Relaxed structures from a DFT study of the reaction N-AlMe(OiPr)* + N2H4 → N-Al(OiPr)(NHNH2)* + CH4 (co-reactant's ligand exchange; following N-H* + AlMe2(OiPr) → N-AlMe(OiPr)* + CH4; the grafted Al is bonded to one N and two NH2 of the surface) on β-Si3N4(0001) with 6.0 NH2 and 6.0 NH per nm²

They can include metastable forms, forms that only their symmetry keeps from distorting, and reference structures, such as a clean host or a free molecule. Many lattices were held, and may come from another functional. Learned potentials proposed many of the starting structures, and made any amorphous part.

A slab (1 Al, 3 C, 54 H, 71 N, 1 O and 45 Si atoms), relaxed in r2SCAN+rVV10 with the first 60 atoms held:
175
Lattice="13.1581 0 0 -6.5791 11.3953 0 0 0 25" pbc="T T F"
H 10.907 0.976 6
H 6.859 1.361 6
H 1.971 1.461 6
H 4.328 4.775 6
H 0.28 5.159 6
H 8.55 5.26 6
H -2.251 8.573 6
H 6.859 8.958 6
H 1.971 9.058 6
H 4.546 1.866 6.36
H -0.657 2.727 6.36
H 9.268 3.005 6.359
H -2.033 5.664 6.36
H 5.922 6.525 6.36
H 2.69 6.803 6.359
H 4.546 9.463 6.36
H -0.657 10.323 6.36
H -3.89 10.602 6.359
N 8.772 0 7.197
Si 10.487 0.212 7.197
Si 7.731 1.378 7.197
Si 1.52 2.207 7.197
N -0.203 2.392 7.197
N 4.609 2.426 7.197
N 8.752 2.779 7.197
N 2.193 3.798 7.197
Si 3.908 4.011 7.197
Si 1.152 5.177 7.197
Si 8.099 6.006 7.197
N -1.97 6.225 7.197
N 6.376 6.19 7.197
N 2.173 6.577 7.197
N -4.386 7.597 7.197
Si -2.672 7.809 7.197
Si 7.731 8.975 7.197
Si 1.52 9.804 7.197
N -0.203 9.989 7.197
N 4.609 10.023 7.197
N -4.406 10.375 7.197
N 4.386 0 8.649
N 10.985 1.02 8.649
N 1.97 1.372 8.649
N 6.782 1.406 8.649
Si 5.059 1.591 8.649
Si -1.152 2.42 8.649
Si 9.251 3.586 8.649
N -2.193 3.798 8.649
N 4.406 4.818 8.649
N 0.203 5.205 8.649
N 8.549 5.171 8.649
Si -1.52 5.39 8.649
Si 5.427 6.218 8.649
Si 2.672 7.384 8.649
N 4.386 7.597 8.649
N -2.173 8.617 8.649
N 1.97 8.969 8.649
N 6.782 9.003 8.649
Si 5.059 9.188 8.649
Si -1.152 10.017 8.649
Si -3.908 11.183 8.649
N 8.771 0.004 10.12
Si 10.493 0.204 10.094
Si 7.739 1.394 10.099
Si 1.51 2.207 10.101
N -0.212 2.402 10.087
N 4.609 2.403 10.093
N 8.756 2.8 10.097
N 2.192 3.798 10.127
Si 3.913 3.996 10.104
Si 1.158 5.187 10.103
Si 8.087 6.011 10.101
N -1.958 6.216 10.096
N 6.361 6.192 10.097
N 2.183 6.589 10.098
N -4.386 7.602 10.133
Si -2.664 7.799 10.104
Si 7.732 8.988 10.1
Si 1.51 9.81 10.093
N -0.217 9.979 10.101
N 4.607 10.009 10.095
N -4.404 10.39 10.101
N 10.993 1.023 11.526
N 6.788 1.411 11.546
Si 5.067 1.557 11.543
Si -1.157 2.42 11.544
N 1.978 8.98 11.543
N 6.775 9.007 11.543
N 1.959 1.377 11.557
Si 9.249 3.613 11.556
N -2.188 3.81 11.645
N 4.41 4.793 11.558
N 0.224 5.238 11.563
N 8.541 5.191 11.556
Si -1.498 5.396 11.561
Si 5.411 6.202 11.553
Si 2.673 7.398 11.554
N -2.168 8.592 11.567
Si 5.05 9.209 11.579
Si -1.148 9.985 11.574
Si -3.925 11.19 11.572
N 4.385 7.597 11.658
N -2.196 11.363 11.665
N -0.14 2.447 12.918
N 4.554 2.4 12.92
N 8.738 2.759 12.942
N 6.427 6.227 12.924
N -2.026 6.255 12.946
Si 10.509 0.23 12.988
Si 7.724 1.387 13.003
Si 1.552 2.23 13.015
Si 3.931 3.98 13.029
Si 1.161 5.172 13.024
Si 8.112 6.006 13.023
N 2.171 6.558 12.964
Si -2.694 7.825 13.028
Si 7.688 8.945 12.996
Si 1.595 9.853 12.976
N -0.116 9.984 12.96
N 4.55 10.039 12.971
N -4.466 10.328 12.963
N 8.79 0.042 13.128
N 2.216 3.82 13.161
N 8.754 7.603 13.191
H 4.132 1.774 13.606
H 9.519 2.645 13.599
H -0.469 3.145 13.588
H -2.44 5.614 13.624
H -0.443 10.689 13.626
H 2.88 6.626 13.696
H -3.713 10.286 13.653
H 5.937 6.538 13.756
N 10.897 1.234 14.347
N 6.734 1.271 14.419
N 2.106 1.419 14.433
H 11.882 1.472 14.394
N 0.146 5.074 14.418
N 8.653 5.188 14.439
N -2.263 8.741 14.427
N 6.619 8.945 14.436
H 6.014 1.97 14.546
H 5.586 4.451 14.501
N 4.577 4.574 14.5
N 2.255 9.105 14.456
H 8.411 4.214 14.559
H -0.532 5.81 14.559
H 1.926 8.153 14.597
H -1.284 8.955 14.561
Al 4.515 9.09 14.577
H 1.729 0.511 14.665
H 4.411 5.55 14.739
H 6.744 9.814 14.99
O 4.31 7.385 15.122
H 6.919 8.195 15.057
H 10.629 0.721 15.185
H 2.206 2.01 15.248
H 1.93 9.667 15.242
H 7.266 1.139 15.271
H 0.63 4.838 15.274
H 8.617 5.708 15.305
H -2.703 8.441 15.287
H 1.897 6.632 16.102
N 4.627 10.184 16.075
H 2.991 5.242 16.257
H 12.333 0.457 16.397
N 5.86 10.839 16.402
C 3.961 7.178 16.493
C 2.766 6.241 16.64
H 5.519 5.721 16.832
H 3.94 10.297 16.812
H 3.674 8.14 16.942
H 5.99 7.4 17.19
C 5.177 6.67 17.255
H 6.172 10.572 17.332
H 2.491 6.154 17.696
H 4.946 6.51 18.314

A slab (1 Al, 3 C, 54 H, 71 N, 1 O and 45 Si atoms), relaxed in r2SCAN+rVV10 with the first 60 atoms held:
175
Lattice="13.1581 0 0 -6.5791 11.3953 0 0 0 25" pbc="T T F"
H 10.907 0.976 6
H 6.859 1.361 6
H 1.971 1.461 6
H 4.328 4.775 6
H 0.28 5.159 6
H 8.55 5.26 6
H -2.251 8.573 6
H 6.859 8.958 6
H 1.971 9.058 6
H 4.546 1.866 6.36
H -0.657 2.727 6.36
H 9.268 3.005 6.359
H -2.033 5.664 6.36
H 5.922 6.525 6.36
H 2.69 6.803 6.359
H 4.546 9.463 6.36
H -0.657 10.323 6.36
H -3.89 10.602 6.359
N 8.772 0 7.197
Si 10.487 0.212 7.197
Si 7.731 1.378 7.197
Si 1.52 2.207 7.197
N -0.203 2.392 7.197
N 4.609 2.426 7.197
N 8.752 2.779 7.197
N 2.193 3.798 7.197
Si 3.908 4.011 7.197
Si 1.152 5.177 7.197
Si 8.099 6.006 7.197
N -1.97 6.225 7.197
N 6.376 6.19 7.197
N 2.173 6.577 7.197
N -4.386 7.597 7.197
Si -2.672 7.809 7.197
Si 7.731 8.975 7.197
Si 1.52 9.804 7.197
N -0.203 9.989 7.197
N 4.609 10.023 7.197
N -4.406 10.375 7.197
N 4.386 0 8.649
N 10.985 1.02 8.649
N 1.97 1.372 8.649
N 6.782 1.406 8.649
Si 5.059 1.591 8.649
Si -1.152 2.42 8.649
Si 9.251 3.586 8.649
N -2.193 3.798 8.649
N 4.406 4.818 8.649
N 0.203 5.205 8.649
N 8.549 5.171 8.649
Si -1.52 5.39 8.649
Si 5.427 6.218 8.649
Si 2.672 7.384 8.649
N 4.386 7.597 8.649
N -2.173 8.617 8.649
N 1.97 8.969 8.649
N 6.782 9.003 8.649
Si 5.059 9.188 8.649
Si -1.152 10.017 8.649
Si -3.908 11.183 8.649
N 8.773 0.004 10.119
Si 10.495 0.204 10.096
Si 7.742 1.394 10.099
Si 1.509 2.207 10.1
N -0.213 2.403 10.086
N 4.612 2.403 10.093
N 8.756 2.802 10.099
N 2.192 3.798 10.129
Si 3.914 3.995 10.103
Si 1.157 5.186 10.103
Si 8.085 6.009 10.104
N -1.96 6.216 10.096
N 6.361 6.194 10.098
N 2.183 6.586 10.094
N -4.388 7.601 10.14
Si -2.665 7.8 10.105
Si 7.731 8.988 10.102
Si 1.51 9.81 10.092
N -0.217 9.977 10.1
N 4.609 10.01 10.094
N -4.402 10.388 10.099
N 10.997 1.021 11.53
N 6.796 1.409 11.548
Si 5.077 1.557 11.542
Si -1.158 2.423 11.542
Si 2.672 7.397 11.547
N 1.973 8.975 11.536
N 6.774 9.017 11.549
N 1.958 1.373 11.554
Si 9.247 3.613 11.562
N -2.19 3.811 11.646
N 4.413 4.791 11.556
N 0.221 5.242 11.563
N 8.533 5.191 11.565
Si -1.502 5.398 11.563
Si 5.409 6.203 11.555
N -2.172 8.592 11.571
Si 5.045 9.209 11.579
Si -1.144 9.982 11.574
Si -3.914 11.192 11.564
N 4.384 7.596 11.653
N -2.188 11.363 11.658
N 4.559 2.398 12.915
N -0.132 2.467 12.909
N 8.747 2.748 12.947
N 6.419 6.246 12.93
N -2.04 6.255 12.947
Si 10.514 0.227 12.996
Si 7.73 1.375 13.009
Si 1.557 2.23 13.01
Si 3.932 3.974 13.023
Si 1.163 5.17 13.021
Si 8.1 6.01 13.032
N 2.181 6.546 12.952
Si -2.702 7.827 13.033
Si 7.689 8.96 12.997
Si 1.597 9.842 12.977
N -0.114 9.979 12.96
N 4.54 10.028 12.97
N -4.439 10.326 12.957
N 8.795 0.029 13.132
N 2.217 3.819 13.16
N 8.74 7.611 13.217
H 4.148 1.775 13.609
H 9.52 2.641 13.612
H -0.455 3.17 13.578
H -2.451 5.612 13.626
H -3.666 10.246 13.622
H -0.434 10.693 13.622
H 2.893 6.602 13.68
H 5.935 6.582 13.76
H 11.909 1.52 14.309
N 10.946 1.201 14.358
N 6.738 1.253 14.419
N 2.117 1.414 14.419
N 0.156 5.091 14.421
N 8.642 5.182 14.442
N -2.264 8.748 14.428
N 2.265 9.045 14.414
H 8.406 4.203 14.541
H 5.589 4.459 14.477
N 4.578 4.565 14.492
H 1.899 8.106 14.548
H -1.285 8.975 14.543
N 6.614 9.092 14.452
H 1.856 0.457 14.591
H 6.037 1.963 14.585
H -0.524 5.828 14.552
Al 4.388 9.063 14.565
H 4.408 5.543 14.721
H 6.68 10.07 14.741
O 4.412 7.356 15.126
H 10.86 0.607 15.185
H 7.017 8.538 15.207
H 7.253 1.034 15.263
H 2.19 1.968 15.26
H 0.643 4.874 15.28
H 8.563 5.687 15.314
H -2.677 8.426 15.294
H 2.077 9.602 15.262
N 4.36 10.163 16.073
H 3.021 5.297 16.303
H 2.082 6.808 16.353
C 4.226 7.093 16.519
H 5.605 5.42 16.642
H 5.172 10.308 16.668
C 2.953 6.287 16.763
N 3.142 10.404 16.796
H 6.348 7.008 16.933
H 4.12 8.052 17.044
C 5.453 6.4 17.1
H 3.085 11.382 17.07
H 3.105 9.853 17.653
H 2.788 6.156 17.838
H 5.341 6.259 18.18

A slab (1 Al, 3 C, 54 H, 71 N, 1 O and 45 Si atoms), relaxed in r2SCAN+rVV10 with the first 60 atoms held:
175
Lattice="13.1581 0 0 -6.5791 11.3953 0 0 0 25" pbc="T T F"
H 10.907 0.976 6
H 6.859 1.361 6
H 1.971 1.461 6
H 4.328 4.775 6
H 0.28 5.159 6
H 8.55 5.26 6
H -2.251 8.573 6
H 6.859 8.958 6
H 1.971 9.058 6
H 4.546 1.866 6.36
H -0.657 2.727 6.36
H 9.268 3.005 6.359
H -2.033 5.664 6.36
H 5.922 6.525 6.36
H 2.69 6.803 6.359
H 4.546 9.463 6.36
H -0.657 10.323 6.36
H -3.89 10.602 6.359
N 8.772 0 7.197
Si 10.487 0.212 7.197
Si 7.731 1.378 7.197
Si 1.52 2.207 7.197
N -0.203 2.392 7.197
N 4.609 2.426 7.197
N 8.752 2.779 7.197
N 2.193 3.798 7.197
Si 3.908 4.011 7.197
Si 1.152 5.177 7.197
Si 8.099 6.006 7.197
N -1.97 6.225 7.197
N 6.376 6.19 7.197
N 2.173 6.577 7.197
N -4.386 7.597 7.197
Si -2.672 7.809 7.197
Si 7.731 8.975 7.197
Si 1.52 9.804 7.197
N -0.203 9.989 7.197
N 4.609 10.023 7.197
N -4.406 10.375 7.197
N 4.386 0 8.649
N 10.985 1.02 8.649
N 1.97 1.372 8.649
N 6.782 1.406 8.649
Si 5.059 1.591 8.649
Si -1.152 2.42 8.649
Si 9.251 3.586 8.649
N -2.193 3.798 8.649
N 4.406 4.818 8.649
N 0.203 5.205 8.649
N 8.549 5.171 8.649
Si -1.52 5.39 8.649
Si 5.427 6.218 8.649
Si 2.672 7.384 8.649
N 4.386 7.597 8.649
N -2.173 8.617 8.649
N 1.97 8.969 8.649
N 6.782 9.003 8.649
Si 5.059 9.188 8.649
Si -1.152 10.017 8.649
Si -3.908 11.183 8.649
N 8.772 0.004 10.116
Si 10.493 0.204 10.095
Si 7.74 1.393 10.098
Si 1.508 2.207 10.102
N -0.215 2.401 10.09
N 4.609 2.404 10.092
N 8.755 2.8 10.096
N 2.192 3.797 10.126
Si 3.912 3.996 10.103
Si 1.158 5.186 10.104
Si 8.086 6.011 10.101
N -1.959 6.214 10.097
N 6.361 6.195 10.098
N 2.183 6.588 10.098
N -4.385 7.602 10.134
Si -2.663 7.798 10.104
Si 7.733 8.988 10.098
Si 1.51 9.811 10.091
N -0.217 9.978 10.1
N 4.61 10.011 10.094
N -4.402 10.389 10.1
N 10.99 1.02 11.53
N 6.788 1.407 11.543
Si 5.07 1.559 11.542
N 1.979 8.98 11.538
N 6.778 9.009 11.544
N 1.956 1.373 11.556
Si -1.16 2.416 11.55
Si 9.245 3.613 11.556
N -2.192 3.807 11.649
N 4.407 4.797 11.555
N 0.222 5.234 11.563
N 8.539 5.192 11.557
Si -1.5 5.393 11.563
Si 5.41 6.205 11.556
Si 2.673 7.399 11.554
N -2.167 8.591 11.568
Si 5.052 9.214 11.58
Si -1.146 9.984 11.573
Si -3.92 11.191 11.568
N 4.386 7.602 11.662
N -2.192 11.364 11.663
N -0.146 2.429 12.928
N 4.561 2.407 12.917
N 8.725 2.761 12.94
N 6.425 6.237 12.929
N -2.023 6.251 12.95
Si 10.505 0.231 12.995
Si 7.72 1.382 13.003
Si 1.549 2.226 13.015
Si 3.923 3.98 13.023
Si 1.158 5.173 13.026
Si 8.108 6.004 13.026
N 2.167 6.558 12.961
Si -2.69 7.821 13.029
Si 7.702 8.943 12.987
Si 1.596 9.848 12.972
N -0.115 9.978 12.96
N 4.563 10.047 12.973
N -4.448 10.324 12.961
N 8.789 0.038 13.119
N 2.208 3.817 13.151
N 8.757 7.6 13.194
H 4.147 1.783 13.609
H 9.51 2.652 13.592
H -0.478 3.12 13.604
H -2.435 5.611 13.63
H -3.675 10.249 13.627
H -0.436 10.69 13.623
H 2.859 6.64 13.707
H 5.933 6.543 13.765
N 10.848 1.242 14.357
N 6.74 1.25 14.421
N 2.125 1.421 14.425
N 0.159 5.083 14.431
N 8.65 5.185 14.442
N -2.266 8.744 14.426
N 6.641 9.003 14.443
N 2.272 9.104 14.441
H 11.805 1.506 14.544
H 5.558 4.464 14.511
N 4.549 4.579 14.497
H 1.85 0.472 14.622
H 6.037 1.957 14.594
H 8.396 4.213 14.56
H -0.511 5.825 14.576
H -1.29 8.974 14.556
Al 4.478 9.081 14.572
H 4.372 5.555 14.73
H 1.892 8.186 14.653
H 6.809 9.901 14.897
O 4.38 7.381 15.131
H 6.949 8.306 15.119
H 10.344 0.966 15.194
H 2.057 9.745 15.21
H 7.264 1.034 15.261
H 2.23 1.986 15.255
H 0.66 4.861 15.282
H 8.591 5.705 15.308
H -2.697 8.436 15.287
H 5.118 10.989 15.841
N 4.648 10.131 16.114
H 3.031 5.343 16.368
H 2.08 6.844 16.42
C 4.227 7.148 16.536
H 5.628 5.493 16.64
C 2.966 6.338 16.819
N 3.412 10.621 16.766
H 6.351 7.096 16.929
C 5.469 6.471 17.101
H 4.144 8.115 17.05
H 2.975 9.782 17.147
H 3.714 11.106 17.612
H 2.824 6.218 17.898
H 5.374 6.328 18.182

A slab (1 Al, 3 C, 54 H, 71 N, 1 O and 45 Si atoms), relaxed in r2SCAN+rVV10 with the first 60 atoms held:
175
Lattice="13.1581 0 0 -6.5791 11.3953 0 0 0 25" pbc="T T F"
H 10.907 0.976 6
H 6.859 1.361 6
H 1.971 1.461 6
H 4.328 4.775 6
H 0.28 5.159 6
H 8.55 5.26 6
H -2.251 8.573 6
H 6.859 8.958 6
H 1.971 9.058 6
H 4.546 1.866 6.36
H -0.657 2.727 6.36
H 9.268 3.005 6.359
H -2.033 5.664 6.36
H 5.922 6.525 6.36
H 2.69 6.803 6.359
H 4.546 9.463 6.36
H -0.657 10.323 6.36
H -3.89 10.602 6.359
N 8.772 0 7.197
Si 10.487 0.212 7.197
Si 7.731 1.378 7.197
Si 1.52 2.207 7.197
N -0.203 2.392 7.197
N 4.609 2.426 7.197
N 8.752 2.779 7.197
N 2.193 3.798 7.197
Si 3.908 4.011 7.197
Si 1.152 5.177 7.197
Si 8.099 6.006 7.197
N -1.97 6.225 7.197
N 6.376 6.19 7.197
N 2.173 6.577 7.197
N -4.386 7.597 7.197
Si -2.672 7.809 7.197
Si 7.731 8.975 7.197
Si 1.52 9.804 7.197
N -0.203 9.989 7.197
N 4.609 10.023 7.197
N -4.406 10.375 7.197
N 4.386 0 8.649
N 10.985 1.02 8.649
N 1.97 1.372 8.649
N 6.782 1.406 8.649
Si 5.059 1.591 8.649
Si -1.152 2.42 8.649
Si 9.251 3.586 8.649
N -2.193 3.798 8.649
N 4.406 4.818 8.649
N 0.203 5.205 8.649
N 8.549 5.171 8.649
Si -1.52 5.39 8.649
Si 5.427 6.218 8.649
Si 2.672 7.384 8.649
N 4.386 7.597 8.649
N -2.173 8.617 8.649
N 1.97 8.969 8.649
N 6.782 9.003 8.649
Si 5.059 9.188 8.649
Si -1.152 10.017 8.649
Si -3.908 11.183 8.649
N 8.771 0.004 10.12
Si 10.493 0.204 10.094
Si 7.739 1.395 10.099
Si 1.509 2.207 10.101
N -0.213 2.402 10.087
N 4.609 2.403 10.092
N 8.756 2.8 10.097
N 2.192 3.798 10.127
Si 3.913 3.995 10.103
Si 1.158 5.187 10.103
Si 8.087 6.011 10.101
N -1.958 6.216 10.096
N 6.362 6.192 10.096
N 2.182 6.589 10.098
N -4.386 7.602 10.134
Si -2.664 7.799 10.104
Si 7.732 8.988 10.1
Si 1.51 9.81 10.093
N -0.217 9.979 10.101
N 4.607 10.01 10.094
N -4.404 10.39 10.101
N 10.993 1.023 11.527
N 6.788 1.411 11.546
Si 5.067 1.557 11.542
Si -1.157 2.42 11.544
N 1.977 8.98 11.543
N 6.775 9.008 11.544
N 1.959 1.377 11.556
Si 9.25 3.614 11.557
N -2.188 3.81 11.645
N 4.41 4.793 11.557
N 0.224 5.239 11.563
N 8.54 5.191 11.556
Si -1.499 5.396 11.562
Si 5.411 6.202 11.552
Si 2.673 7.398 11.554
N -2.168 8.592 11.568
Si 5.049 9.209 11.578
Si -1.148 9.985 11.574
Si -3.925 11.19 11.572
N 4.385 7.597 11.657
N -2.196 11.362 11.664
N -0.139 2.447 12.917
N 4.552 2.399 12.918
N 8.74 2.759 12.943
N 6.426 6.229 12.923
N -2.026 6.255 12.947
Si 10.509 0.23 12.989
Si 7.724 1.387 13.004
Si 1.552 2.23 13.015
Si 3.931 3.978 13.026
Si 1.161 5.173 13.025
Si 8.111 6.007 13.023
N 2.172 6.557 12.964
Si -2.695 7.826 13.028
Si 7.688 8.947 12.996
Si 1.595 9.853 12.977
N -0.116 9.985 12.96
N 4.548 10.038 12.97
N -4.465 10.33 12.963
N 8.79 0.042 13.132
N 2.216 3.82 13.162
N 8.753 7.604 13.193
H 4.13 1.772 13.604
H 9.52 2.646 13.6
H -0.471 3.142 13.59
H -2.438 5.614 13.626
H -0.442 10.693 13.624
H 2.882 6.624 13.695
H -3.712 10.285 13.652
H 5.936 6.543 13.755
N 10.901 1.23 14.349
N 6.733 1.275 14.419
N 2.106 1.419 14.433
H 11.887 1.462 14.399
N 0.148 5.077 14.419
N 8.65 5.189 14.44
N -2.264 8.742 14.427
N 6.619 8.951 14.438
H 6.013 1.976 14.545
H 5.592 4.452 14.488
N 4.582 4.571 14.496
N 2.255 9.099 14.454
H 8.408 4.215 14.56
H -0.527 5.816 14.561
H 1.924 8.147 14.592
H -1.287 8.962 14.562
Al 4.51 9.087 14.575
H 1.73 0.511 14.663
H 4.417 5.548 14.731
H 6.745 9.82 14.99
O 4.32 7.38 15.115
H 6.92 8.203 15.06
H 10.631 0.712 15.184
H 2.206 2.01 15.248
H 1.932 9.66 15.241
H 7.262 1.143 15.272
H 0.635 4.844 15.275
H 8.609 5.71 15.305
H -2.706 8.444 15.287
H 1.921 6.646 16.128
N 4.603 10.182 16.073
H 2.994 5.237 16.244
N 5.834 10.825 16.429
H 12.307 0.443 16.452
C 4 7.153 16.49
C 2.793 6.234 16.645
H 5.538 5.657 16.772
H 3.905 10.284 16.801
H 3.743 8.112 16.963
H 6.05 7.321 17.142
C 5.224 6.607 17.214
H 6.138 10.531 17.354
H 2.535 6.135 17.704
H 5.013 6.439 18.275

A slab (1 Al, 3 C, 54 H, 71 N, 1 O and 45 Si atoms), relaxed in r2SCAN+rVV10 with the first 60 atoms held:
175
Lattice="13.1581 0 0 -6.5791 11.3953 0 0 0 25" pbc="T T F"
H 10.907 0.976 6
H 6.859 1.361 6
H 1.971 1.461 6
H 4.328 4.775 6
H 0.28 5.159 6
H 8.55 5.26 6
H -2.251 8.573 6
H 6.859 8.958 6
H 1.971 9.058 6
H 4.546 1.866 6.36
H -0.657 2.727 6.36
H 9.268 3.005 6.359
H -2.033 5.664 6.36
H 5.922 6.525 6.36
H 2.69 6.803 6.359
H 4.546 9.463 6.36
H -0.657 10.323 6.36
H -3.89 10.602 6.359
N 8.772 0 7.197
Si 10.487 0.212 7.197
Si 7.731 1.378 7.197
Si 1.52 2.207 7.197
N -0.203 2.392 7.197
N 4.609 2.426 7.197
N 8.752 2.779 7.197
N 2.193 3.798 7.197
Si 3.908 4.011 7.197
Si 1.152 5.177 7.197
Si 8.099 6.006 7.197
N -1.97 6.225 7.197
N 6.376 6.19 7.197
N 2.173 6.577 7.197
N -4.386 7.597 7.197
Si -2.672 7.809 7.197
Si 7.731 8.975 7.197
Si 1.52 9.804 7.197
N -0.203 9.989 7.197
N 4.609 10.023 7.197
N -4.406 10.375 7.197
N 4.386 0 8.649
N 10.985 1.02 8.649
N 1.97 1.372 8.649
N 6.782 1.406 8.649
Si 5.059 1.591 8.649
Si -1.152 2.42 8.649
Si 9.251 3.586 8.649
N -2.193 3.798 8.649
N 4.406 4.818 8.649
N 0.203 5.205 8.649
N 8.549 5.171 8.649
Si -1.52 5.39 8.649
Si 5.427 6.218 8.649
Si 2.672 7.384 8.649
N 4.386 7.597 8.649
N -2.173 8.617 8.649
N 1.97 8.969 8.649
N 6.782 9.003 8.649
Si 5.059 9.188 8.649
Si -1.152 10.017 8.649
Si -3.908 11.183 8.649
N 8.773 0.004 10.119
Si 10.495 0.204 10.096
Si 7.742 1.394 10.099
Si 1.509 2.207 10.1
N -0.213 2.403 10.085
N 4.611 2.403 10.093
N 8.757 2.802 10.099
N 2.192 3.797 10.129
Si 3.914 3.995 10.103
Si 1.157 5.186 10.103
Si 8.085 6.009 10.104
N -1.96 6.216 10.096
N 6.361 6.194 10.098
N 2.183 6.586 10.094
N -4.388 7.602 10.14
Si -2.666 7.8 10.105
Si 7.731 8.989 10.101
Si 1.51 9.81 10.092
N -0.217 9.977 10.1
N 4.609 10.01 10.094
N -4.402 10.388 10.099
N 10.998 1.022 11.53
N 6.795 1.409 11.547
Si 5.076 1.557 11.541
Si -1.157 2.423 11.542
Si 2.673 7.397 11.547
N 1.973 8.975 11.536
N 6.774 9.017 11.549
N 1.958 1.373 11.554
Si 9.247 3.613 11.562
N -2.19 3.811 11.646
N 4.413 4.791 11.555
N 0.222 5.242 11.563
N 8.533 5.191 11.565
Si -1.502 5.398 11.562
Si 5.41 6.203 11.554
N -2.172 8.592 11.571
Si 5.045 9.209 11.579
Si -1.144 9.982 11.574
Si -3.914 11.192 11.564
N 4.384 7.596 11.653
N -2.188 11.363 11.659
N 4.558 2.398 12.914
N -0.132 2.467 12.91
N 8.747 2.748 12.946
N 6.419 6.246 12.929
N -2.039 6.254 12.947
Si 10.513 0.228 12.996
Si 7.729 1.376 13.009
Si 1.557 2.231 13.01
Si 3.932 3.974 13.023
Si 1.163 5.171 13.021
Si 8.1 6.01 13.031
N 2.181 6.546 12.952
Si -2.702 7.827 13.033
Si 7.69 8.96 12.997
Si 1.597 9.842 12.976
N -0.114 9.979 12.96
N 4.539 10.029 12.97
N -4.439 10.326 12.957
N 8.794 0.03 13.132
N 2.217 3.819 13.161
N 8.741 7.611 13.216
H 4.147 1.775 13.608
H 9.52 2.641 13.612
H -0.454 3.171 13.577
H -2.45 5.612 13.626
H -3.666 10.246 13.623
H -0.435 10.692 13.622
H 2.894 6.602 13.681
H 5.935 6.585 13.759
H 11.908 1.521 14.308
N 10.946 1.201 14.358
N 6.737 1.255 14.419
N 2.118 1.413 14.418
N 0.157 5.092 14.421
N 8.642 5.182 14.441
N -2.263 8.745 14.429
N 2.265 9.046 14.414
H 8.405 4.204 14.542
H 5.59 4.458 14.476
N 4.579 4.566 14.491
H 1.9 8.107 14.547
H -1.284 8.97 14.547
N 6.615 9.091 14.451
H 1.851 0.457 14.589
H 6.036 1.965 14.583
H -0.523 5.83 14.551
Al 4.384 9.063 14.564
H 4.41 5.544 14.72
H 6.677 10.069 14.739
O 4.407 7.357 15.125
H 10.861 0.606 15.185
H 7.018 8.539 15.207
H 7.253 1.038 15.263
H 2.182 1.967 15.261
H 0.645 4.877 15.28
H 8.563 5.688 15.313
H -2.678 8.423 15.293
H 2.075 9.603 15.262
N 4.359 10.163 16.072
H 3.008 5.304 16.291
H 2.075 6.818 16.367
C 4.22 7.094 16.519
H 5.597 5.418 16.647
H 5.172 10.306 16.666
C 2.947 6.289 16.763
N 3.143 10.41 16.795
H 6.342 7.007 16.928
H 4.115 8.054 17.044
C 5.447 6.4 17.1
H 3.087 11.391 17.062
H 3.106 9.866 17.656
H 2.792 6.145 17.837
H 5.335 6.265 18.181
